Compound  Space group  System  Functional  Result
Cs₆LiTl₅Sn₇  Cm, no. 8  -  r2SCAN  calculated density 5.63 g/cc; energy relative to the most stable decomposition products 20 meV atom⁻¹; energy of cohesion 2.32 eV per atom
Mg₃TiSe₅  P4̄m2, no. 115  -  r2SCAN+rVV10  calculated density 3.88 g/cc; energy relative to the most stable decomposition products 189 meV atom⁻¹; energy of cohesion 3.88 eV per atom
EuPtTiTe5  C2/m  -  r2SCAN  calculated density 6.81 g/cc; energy relative to the most stable decomposition products 55 meV atom⁻¹; energy of cohesion 3.90 eV per atom; electronic density of states at the Fermi level N(E_F) 0.51 per eV per atom
HoMnPS  Pnma, no. 62  -  r2SCAN+rVV10  calculated density 5.42 g/cc; energy relative to the most stable decomposition products 66 meV atom⁻¹
NbMn4Si2  P42/mnm  -  r2SCAN  calculated density 6.53 g/cc; energy relative to the most stable decomposition products 146 meV atom⁻¹; energy of cohesion 4.38 eV per atom; electronic density of states at the Fermi level N(E_F) 0.57 per eV per atom
tellurium disulfide  P2₁/c, no. 14  spin polarization neglected  r2SCAN+rVV10  calculated density 4.07 g/cc; energy of cohesion 2.83 eV per atom
Mn₆GaSiC₂  Fm3̄m, no. 225  -  r2SCAN  calculated density 6.15 g/cc; energy relative to the most stable decomposition products 76 meV atom⁻¹; energy of cohesion 4.33 eV per atom; electronic density of states at the Fermi level N(E_F) 0.29 per eV per atom
Ta3Te5  C2/m  -  r2SCAN+rVV10  calculated density 9.27 g/cc; energy relative to the most stable decomposition products 20 meV atom⁻¹; energy of cohesion 5.09 eV per atom; electronic density of states at the Fermi level N(E_F) 0.40 per eV per atom
CuGe₂O₅  I4/mcm, no. 140  -  r2SCAN  calculated density 5.35 g/cc; energy relative to the most stable decomposition products 178 meV atom⁻¹; energy of cohesion 4.61 eV per atom
TaZn  R-3m  -  r2SCAN  calculated density 13.21 g/cc; energy relative to the most stable decomposition products -1 meV atom⁻¹; energy of cohesion 4.86 eV per atom; electronic density of states at the Fermi level N(E_F) 0.38 per eV per atom
Li2YbGeS4  I-42m  -  r2SCAN+rVV10  calculated density 4.20 g/cc; energy relative to the most stable decomposition products 55 meV atom⁻¹; energy of cohesion 4.10 eV per atom
MgZn₂GaN₃  R3m, no. 160  -  r2SCAN  calculated density 5.41 g/cc; energy relative to the most stable decomposition products 30 meV atom⁻¹; energy of cohesion 3.53 eV per atom